Si0.5Ge0.5(100)-(2×1) at 1 ML H coverage (one H on each dimer atom), loss peak (mostly the Si-H stretch of SiH bonded to two Ge and Si) in the infrared difference spectrum (after less before, reacting groups only, field normal to the surface, 20 cm-1 line width) of the step Si-H* + MoO2Cl2 → Si-MoO2Cl* + HCl, cell area 1.2 nm² | r2SCAN+rVV10 (remark: one random arrangement of the alloy; the product may have lower forms) | harmonic wavenumber: 2158 cm-1
beta-trisilicon tetranitride, complex of C on the Si site and C on the Si site (CSi–CSi), charge -4, C1 but nearly Cs symmetry, local vibrational mode: the 2nd highest of 5 found about its light atoms | r2SCAN meta-GGA (remark: the structure may be metastable in r2SCAN; further local modes may be missing) | harmonic wavenumber: 1453 cm-1 | harmonic wavenumber (¹³C in place of ¹²C at both of the defect's C): 1416 cm-1 | harmonic wavenumber (¹⁵N in place of ¹⁴N at an N 1.19 Å from the defect's C): 1439 cm-1